First-principles data

Crystal	Symmetry	Case	Theory	Result
InTe(101) surface	I4/mcm, No. 140	5.4 Å thick layer	PBEsol	average nearest-neighbour interatomic distance 2.883 angstrom; height difference between the highest and lowest nuclei in the film 3.513 angstrom; shortest nearest-neighbor distance 2.795 angstrom
LaIrIn4(001) surface	Pmma, No. 51	14.9 Å thick layer	r²SCAN	average nearest-neighbour interatomic distance 2.838 angstrom; height difference between the highest and lowest nuclei in the film 12.93 angstrom; shortest nearest-neighbor distance 2.602 angstrom
YScPd2	-	(110) film, about 7 Å thick, with nickel in place of the outermost palladium	PBEsol	average nearest-neighbour interatomic distance 2.696 angstrom; thickness between the outermost atoms 4.830 angstrom; nearest-neighbour distance from a substitution site to the rest of the slab 2.511 angstrom
Hf2VS4Se2	C2/m, No. 12	sheet, layer count 2	r²SCAN+D3(BJ)	average nearest-neighbour interatomic distance 2.474 angstrom; thickness between the outermost atoms 9.079 angstrom; mean interlayer spacing ⟨d⟩ 5.920 angstrom
NiAgZn4	-	(100) film, about 13 Å thick ({001} on the underlying tetragonal axes), with Cu for the outermost Zn	PBEsol	average nearest-neighbour interatomic distance 2.486 angstrom; thickness between the outermost atoms 10.95 angstrom; nearest-neighbour distance from a substitution site to the rest of the slab 2.414 angstrom
Al5P2AsSb2(11-20) surface	R3m, No. 160	6.1 Å thick layer	HSE06	average nearest-neighbour interatomic distance 2.444 angstrom; height difference between the highest and lowest nuclei in the film 4.985 angstrom; shortest nearest-neighbor distance 2.316 angstrom
IrPt(100) surface	P4/nmm, No. 129	8.2 Å thick layer	r²SCAN	average nearest-neighbour interatomic distance 2.632 angstrom; height difference between the highest and lowest nuclei in the film 6.687 angstrom; shortest nearest-neighbor distance 2.578 angstrom
Ni2AlP	P21/c	(001) surface, 7.8 Å film	r²SCAN	average nearest-neighbour interatomic distance 2.231 angstrom; height difference between the highest and lowest nuclei in the film 7.148 angstrom; shortest nearest-neighbor distance 2.157 angstrom
Pd5Te(010) surface	Cmmm, No. 65	11.5 Å thick layer	r²SCAN	average nearest-neighbour interatomic distance 2.736 angstrom; height difference between the highest and lowest nuclei in the film 9.393 angstrom; shortest nearest-neighbor distance 2.694 angstrom
ThPt2	I4/mmm	(001) surface, 7.2 Å film	r²SCAN	average nearest-neighbour interatomic distance 2.894 angstrom; height difference between the highest and lowest nuclei in the film 4.405 angstrom; shortest nearest-neighbor distance 2.858 angstrom
Ti3FeIr2(101) surface	P4/mmm, No. 123	8.4 Å thick layer	r²SCAN	average nearest-neighbour interatomic distance 2.498 angstrom; height difference between the highest and lowest nuclei in the film 7.373 angstrom; shortest nearest-neighbor distance 2.337 angstrom
AgCuNiSn(010) surface	P2_1/m, No. 11	6.5 Å thick layer	r²SCAN	average nearest-neighbour interatomic distance 2.603 angstrom; height difference between the highest and lowest nuclei in the film 4.748 angstrom; shortest nearest-neighbor distance 2.486 angstrom